Within r2SCAN, ScPdPt₆ (space group P4/mmm) is found to have a NN Pd–Pt separation of 2.78 Å, a NN Pt–Pt separation of 2.78 Å and a NN Sc–Pt separation of 2.78 Å.
Within r2SCAN, BaSrAgAu (space group Amm2) is found to have a NN Ag–Au separation of 2.95 Å, a NN Sr–Ag separation of 3.31 Å and a NN Ba–Ag separation of 3.42 Å.